| compound | space group | theory | remark | result | observed |
|---|---|---|---|---|---|
| barium cobalt arsenate | No. 148 | r2SCAN | the magnetic order is undecided | net magnetic moment 0.46 μB per atom | - |
| LaPt3Ge2 | P6/mmm | r2SCAN | - | net magnetic moment 0.00 μB per atom | - |
| KPaO3 | No. 221 | r2SCAN | - | density 6.39 g/cm³; energy above competing phases -63 meV/atom; cohesive energy 6.52 eV/atom | - |
| CuAlSnSe4 | No. 82 | r2SCAN+rVV10 | - | volume 24.6 Å³ per atom | - |
| BaCaPb | No. 62 | r2SCAN+rVV10 | - | net magnetic moment 0.00 μB per atom | - |
| KRhF4 | C2/c | r2SCAN | - | formation energy -2.27 eV per atom | - |
| Li3Sc6Ag5Si4 | No. 189 | r2SCAN | - | formation energy -0.45 eV per atom | - |
| Ni2PdCl6 | P2/c | PBE | - | net magnetic moment 0.00 μB per atom | - |
| FeTaV2O8 | No. 44 | r2SCAN+U | the magnetic order is undecided | net magnetic moment 0.25 μB per atom | - |
| CuFeF4 | No. 12 | r2SCAN | - | computed band gap 0.00 eV | - |
| Dion–Jacobson layered perovskite rubidium calcium tantalate | - | r2SCAN | - | formation energy -3.14 eV per atom | - |
| SrHg | Fd-3m | r2SCAN | - | net magnetic moment 0.00 μB per atom | - |
| CsPbBr3 | P4/mbm | r2SCAN+rVV10 | - | density 4.87 g/cm³; energy above competing phases 19 meV/atom; cohesive energy 3.14 eV/atom | CsPbBr3 (orthorhombic, Pnma): density 4.86 g/cm³ |
| potassium hexachloroniobate(IV) | No. 128 | r2SCAN+rVV10 | - | density 2.69 g/cm³; energy above competing phases -40 meV/atom; cohesive energy 3.80 eV/atom | - |
| W3Ir2B13 | No. 187 | r2SCAN | - | net magnetic moment 0.00 μB per atom | - |
| europium oxysulfate | No. 15 | PBEsol | - | energy to lift an f electron into the empty bands, in the Hubbard-I limit 8.7 eV | - |
| MgSeO3 | Pnma | diffusion Monte Carlo on cohesion (with LDA's fixed nodes) | - | cohesive energy by diffusion Monte Carlo 4.16 eV per atom | - |
| Rb2KScAs2O6 | P-3m1 | r2SCAN | - | density 4.09 g/cm³; energy above competing phases 5 meV/atom; cohesive energy 4.58 eV/atom | - |
| K2Ba2W3O12 | No. 1 | r2SCAN | - | volume 20.6 Å³ per atom | - |
| Pr2Al5Si | No. 38 | r2SCAN | - | formation energy -0.49 eV per atom | - |
| ZnAl2ZrN4 | No. 186 | r2SCAN | - | net magnetic moment 0.00 μB per atom | - |
| LiCu3O3 | No. 123 | PBE | - | volume 10.1 Å³ per atom | - |
| CsSn2Se5 | C2 | r2SCAN+rVV10 | - | volume 32.9 Å³ per atom | - |
| Ba4Cu3FeO8 | P42/mmc | r2SCAN | - | volume 15.4 Å³ per atom | - |